[LDA] Mg₂Cd₃ZnS₆ (space group P3m1), copper atom occupying a cadmium lattice site (site 1 of 3), site fraction 1/12 (remark: doubtful: the moment doesn't fit the electron count, so bands are partly filled on this k-mesh): total spin magnetic moment of the cell = 0.539 μB, maximum site-projected spin moment = 0.194 μB
[r²SCAN] powellite (calcium molybdate), silicon atom occupying an oxygen lattice site, site fraction 1/16: total spin magnetic moment of the cell = 0.000 μB, maximum site-projected spin moment = 0.463 μB
[PBEsol] BiSbSeTe₂, bromine atom occupying a tellurium lattice site (next to 3 Bi) in a sheet, x_Br = 12.5% (remark: doubtful: the moment doesn't fit the electron count, so bands are partly filled on this k-mesh): total spin magnetic moment of the cell = 0.541 μB, maximum site-projected spin moment = 0.035 μB
[r²SCAN] BaLaNiRuO6 (space group I-4), Ga substituting for Ru, 1 in 4: total spin magnetic moment of the cell = 15 μB, maximum site-projected spin moment = 1.760 μB
[vdW-DF] lithium orthotantalate (space group P2/c), neutral lithium vacancy (site 1 of 6), cell size N_atoms = 48: total spin magnetic moment of the cell = 1 μB, maximum site-projected spin moment = 0.507 μB
[MS0] Cd₅B₃O₉F (space group Cm), neutral cadmium vacancy (next to 6 O), cell size N_atoms = 36: total spin magnetic moment of the cell = 2 μB, maximum site-projected spin moment = 0.220 μB
[LDA] TiAl2Cl8 (space group C2/c), Nb substituting for Ti, 1 in 4: total spin magnetic moment of the cell = 9 μB, maximum site-projected spin moment = 1.935 μB
[r²SCAN] Ba₃Rh₂BiO₉ (space group P-3m1), neutral interstitial carbon, cell size N_atoms = 30: total spin magnetic moment of the cell = 2 μB, maximum site-projected spin moment = 0.617 μB
[optB86b-vdW] β-NaFeO2-type magnesium silicon nitride, lutetium atom occupying a magnesium lattice site, site fraction 1/8: total spin magnetic moment of the cell = 0.925 μB, maximum site-projected spin moment = 0.295 μB
[r²SCAN+rVV10] PdIn (space group Pm-3m), Mn substituting for Pd, 1 in 16 (remark: doubtful): total spin magnetic moment of the cell = 3.296 μB
[PBEsol] Ag₂CdSnSSe₃ (space group Cm), iron atom occupying a tin lattice site, site fraction 1/4: total spin magnetic moment of the cell = 3.995 μB, maximum site-projected spin moment = 3.089 μB
[PBEsol+SOC] B-niobium(V) oxide (space group C2/c), yttrium atom occupying a niobium lattice site, site fraction 1/8: total spin magnetic moment of the cell = 2 μB, maximum site-projected spin moment = 0.546 μB, magnitude of the largest atomic orbital magnetic moment = 0.004 μB